1. C18H48Ge5 [R3]: r2SCAN+rVV10 minimum carbon–hydrogen bond distance d_min 1.09 Å, minimum germanium–carbon bond distance d_min 1.96 Å, first-neighbor distance r(Ge–Ge) 2.43 Å